Calculated properties

formula	space group	system	functional	result
Mg2TiB6	P6/mmm	-	PBEsol	electron-phonon resistivity at 300 K 9.1 micro-ohm cm
SrPt3B2	P6/mmm	-	r2SCAN, from the optical spectrum	intraband plasma frequency 5.11 eV
Pt4CdInSi	P4/mmm	-	phonons alone in r2SCAN, at 300 K	r2SCAN electron mean free path at 300 K 25.3 nm
rock-salt thorium monocarbide	Fm-3m	-	r2SCAN with spin-orbit coupling	E_inv (r2SCAN, negative for inverted bands) -1.88 eV
KTaTe2	R3m	element: Te	a learned potential, harmonic, on a structure that the potential relaxed and DFT didn't	frequency of the softest zone-centre optic mode with a machine-learning interatomic potential (negative when imaginary) 100 cm^-1; ω_max(Γ) (MLIP, no LO-TO splitting) 223 cm^-1; lowest phonon frequency at cell-doubling wavevectors from a machine-learning potential (negative if imaginary) 29 cm^-1; imaginary soft-mode frequency from an ML potential (most negative value, 0 if none) 0 cm^-1; upper limit of the phonon spectrum predicted by an ML potential 223 cm^-1; mean phonon frequency ⟨ω⟩ (MLIP) 133 cm^-1
ThHf(CN2)N2	Cmcm	-	r2SCAN	magnetic moment 0.00 μB per atom
HgAl2S4	I-4	-	r2SCAN, averaged at 300 K	average hole effective mass 2.33 m_0
RbLaSe2	R-3m	-	r2SCAN+rVV10	heat of formation -2.09 eV/atom